## B at the (213̄1) twin boundary in hcp Ru, solute replacing Ru at 1.3 Å from the GB plane, coverage of 1 atom per 0.93 nm²
r2SCAN results
remark: this method missed its lab check
energy change on moving the solute from an interstitial site in bulk Ru to the segregation site: -0.96 eV